Crystal, System, Functional, Remark, "log10 of the net rate per site in s⁻¹ at 150 °C, ignoring competing reactions", "log10 of the net rate per site in s⁻¹ at 250 °C, ignoring competing reactions", "log10 of the net rate per site in s⁻¹ at 350 °C, ignoring competing reactions"
amorphous HfO2 with 6.7×10¹⁴ OH/cm², "reaction O-H* + Hf(OiPr)4 → O-Hf(OiPr)3* + iPrOH (Hf(OiPr)4 = tetraisopropoxohafnium) at a full inhibitor layer of aniline (bound by aniline + OH* → C6H6N* + H2O; 4.2 per nm²), less one molecule per cell,, at a gas pressure of 10 Pa, in a 1.19 nm² simulation cell", transition-state theory on HSE06-D3(BJ)//r²SCAN+rVV10, "not checked against measurements; a surface atom is drawn up, over an unknown barrier; crowded by its periodic images; from a constrained structure, not a true saddle; one patch of a glass that a learned potential made; the true top may be higher; with estimated vibrations", -6.0, -6.2, -6.3